We ran r2SCAN on Ba₂Cu₂Cr₂Te₅S [#6] (remark: doubtful: the cell and its end members may not have kept one structure) and found that its energy relative to the composition-weighted average of BaCuCrTe₃ and BaCuCrS₃ in their P21/m forms is 24.97 meV atom⁻¹.